| formula | space group | system | method | remark | surface energy [J/m2] | observed |
|---|---|---|---|---|---|---|
| As2CaPd2 | I4/mmm | (1 0 0) slab, t_film = 6.4 Å | DFT (r2SCAN) | doubtful: it includes the strain energy of another functional's geometry | 0.9 | - |
| FeB | I41/amd | (110) surface, 4.1 Å film | DFT (PBEsol) | - | 2.6 | - |
| BaSrZn2O2S2 | Amm2 | (010) surface, 5.8 Å film | PET-OMat-S (machine-learned potential) | - | 0.6 | - |
| As2CdSn | R-3m | (11-20) slab, t_film = 6.0 Å | optB88-vdW | - | 0.7 | - |
| Al3Ir | P63/mmc | (11-20) slab, t_film = 8.6 Å | DFT (PBEsol) | doubtful: it includes the strain energy of another functional's geometry | 1.5 | - |
| CoNiSi2Zr | I-4m2 | (1 0 0) slab, t_film = 7.4 Å | DFT (PBEsol) | - | 2.6 | - |
| AgIn | C2/m | (1 0 0) slab, t_film = 12.2 Å | DFT (r2SCAN) | doubtful: it includes the strain energy of another functional's geometry | 0.6 | - |
| CoMn2O3 | Immm | (0 0 1) slab, t_film = 4.5 Å | DFT (PBE) | doubtful: it includes the strain energy of another functional's geometry | 1.5 | - |
| hcp Tc | P63/mmc | (10-10) surface, 9.4 Å film | r²SCAN+rVV10 | doubtful: it includes the strain energy of another functional's geometry | 3.1 | - |
| beta-N4Si3 | - | (0001) slab, t_film = 7.3 Å | non-SCC DFTB (tight binding) | - | 1.6 | N4Si3 (phase not stated): mean surface energy = 1.8 J/m² (powder, clean, not oxidised) |
| HfO4Ti | P21 | (1 0 0) slab, t_film = 14.6 Å | AM05 | doubtful: it includes the strain energy of another functional's geometry | 1.4 | - |
| As2CoNi | Pnnm | (0 0 1) slab, t_film = 5.4 Å | DFT (PBE) | - | 1.2 | - |
| B4CoMn | Pmm2 | (1 1 0) slab, t_film = 9.4 Å | MACE-MPA-0 (machine-learned potential) | - | 1.7 | - |
| BN | F-43m | (1 1 0) slab, t_film = 19.1 Å | DFT (PBEsol) | - | 3.2 | - |
| Ge2Zr | Cmcm | (0 0 1) slab, t_film = 5.7 Å | DFT (PBEsol) | - | 1.5 | - |
| AlAs | - | (1 1 0) slab, t_film = 4.1 Å | PET-MAD-S 1.6+D3(BJ) (machine-learned potential) | - | 0.8 | - |